DFT results

Q: What does rev-vdW-DF2 give for a bilayer of α-In2Se3-type Ga2Te3 (fourfold side up) on α-In2Se3-type Ga2Te3 (fourfold side down) midway between AbBcA BcAaB and AbBcA CaBbC stacking (sites lettered from the bottom, anions in capitals) (remark: not checked against measurements; rough, as the gap is nearly or fully closed; a layer's own planes slip at some shifts, so it may keep its form only by symmetry; a layer's own planes begin to slip between the stable stackings; sensitive to the choice of valence shells)?
A: The total energy minus that of the AbBcA BcAaB stacking is 14.95 meV per unit cell.